MoSi₂ (No. 139), S_{Si} defect; RPBE (remark: not checked against measurements); formation energy relative to that of S's most stable site (extreme Mo-rich limit, where a native defect costs no energy): 0.00 eV; formation energy relative to that of S's most stable site (extreme Si-rich limit, where a native defect costs no energy): 1.06 eV; formation energy relative to that of S's most stable site (chemical potentials midway between their two extremes): 0.00 eV
Ag (Fm-3m), interstitial S; DFT (PBEsol) (remark: not checked against measurements); formation energy relative to that of S's most stable site: 1.62 eV
RuAl (No. 221), Sᵢ defect; DFT (PBEsol) (remark: not checked against measurements; may not be converged with the cell's size); formation energy relative to that of S's most stable site (extreme Ru-rich limit, where a native defect costs no energy): 3.24 eV; formation energy relative to that of S's most stable site (extreme Al-rich limit, where a native defect costs no energy): 2.11 eV; formation energy relative to that of S's most stable site (chemical potentials midway between their two extremes): 2.68 eV
Ta (No. 229), off-center substitutional S at the Ta site; RPBE (remark: not checked against measurements); formation energy relative to that of S's most stable site: 0.49 eV
NiSi (No. 62), S_{Si} defect; DFT (r2SCAN) (remark: not checked against measurements); formation energy relative to that of S's most stable site (extreme Ni-rich limit, where a native defect costs no energy): 0.00 eV; formation energy relative to that of S's most stable site (extreme Si-rich limit, where a native defect costs no energy): 0.48 eV; formation energy relative to that of S's most stable site (chemical potentials midway between their two extremes): 0.00 eV
NiAl (Pm-3m), interstitial S; DFT (PBEsol) (remark: not checked against measurements; may not be converged with the cell's size); formation energy relative to that of S's most stable site (extreme Ni-rich limit, where a native defect costs no energy): 2.69 eV; formation energy relative to that of S's most stable site (extreme Al-rich limit, where a native defect costs no energy): 2.56 eV; formation energy relative to that of S's most stable site (chemical potentials midway between their two extremes): 2.19 eV
Rh (No. 225), Sᵢ defect; RPBE (remark: not checked against measurements); formation energy relative to that of S's most stable site: 0.65 eV
TiSi₂ (No. 70), Sᵢ defect, a < b < c; DFT (r2SCAN) (remark: not checked against measurements; a host atom left its site as it relaxed); formation energy relative to that of S's most stable site (extreme Ti-rich limit, where a native defect costs no energy): 3.72 eV; formation energy relative to that of S's most stable site (extreme Si-rich limit, where a native defect costs no energy): 1.89 eV; formation energy relative to that of S's most stable site (chemical potentials midway between their two extremes): 2.80 eV
Al (No. 225), off-center substitutional S at the Al site; RPBE (remark: not checked against measurements); formation energy relative to that of S's most stable site: 0.00 eV
Mo (No. 229), S_{Mo} defect; DFT (PBEsol) (remark: not checked against measurements); formation energy relative to that of S's most stable site: 0.00 eV
CuAl₂ (No. 140), S_{Cu} defect; RPBE (remark: not checked against measurements); formation energy relative to that of S's most stable site (extreme Cu-rich limit, where a native defect costs no energy): 1.30 eV; formation energy relative to that of S's most stable site (extreme Al-rich limit, where a native defect costs no energy): 0.40 eV; formation energy relative to that of S's most stable site (chemical potentials midway between their two extremes): 0.78 eV
Al3Sc (Pm-3m), off-center S on Sc's site; RPBE (remark: not checked against measurements); formation energy relative to that of S's most stable site (extreme Al-rich limit, where a native defect costs no energy): 0.00 eV; formation energy relative to that of S's most stable site (extreme Sc-rich limit, where a native defect costs no energy): 2.56 eV; formation energy relative to that of S's most stable site (chemical potentials midway between their two extremes): 1.08 eV